CaCuSn [Pnma], neutral tin-on-calcium antisite defect, 24-atom supercell, elemental reference states by GGA-PBEsol => energy of formation 1.8 eV
Hf3AlCN [P-3m1], neutral Hf interstitial, 48-atom cell, from the pure elements by GGA-PBEsol => energy of formation 2.0 eV